Cs2ZnO2 (Ibam) / r2SCAN, of the electrons alone, at long wavelengths / refractive index: 1.881 / birefringence: 0.064
TON-type SiGeO4 with 0 CH2 bridges / the DFT code (rVV10) / refractive index: 1.531 / static permittivity: 4.30 / density: 2.60 g/cm³
TON-framework SiGeO4 containing 0 –CF2– bridges / PBE-D3 / refractive index: 1.523 / static permittivity: 4.22 / density: 2.62 g/cm³
ZIF built from Cd nodes and linkers having F in positions 2, 4 and 5 / PBE-D4 / refractive index: 1.259 / static permittivity: 1.97 / density: 1.17 g/cm³
Li4TeI2 (R-3m) / r2SCAN, of the electrons alone / refractive index: 1.888 / birefringence: 0.018
delta-aluminum oxide hydroxide (Pmn21) / r2SCAN, of the electrons alone, at long wavelengths / refractive index: 1.735 / birefringence: 0.065; vs experimental value: AlO(OH) (boehmite, Cmcm): refractive index 1.64 (at 589 nm, single listed index); AlO(OH) (diaspore, Pnma): size of the birefringence 0.048 (at 589 nm, gamma minus alpha)
Al3AsSe3 (Cm) / HSE06+D3, of the electrons alone, at long wavelengths / refractive index: 2.473 / birefringence: 0.016
BiCd2O2(PO4) (Pna21) / r2SCAN, of the electrons alone, at long wavelengths / refractive index: 1.951 / birefringence: 0.138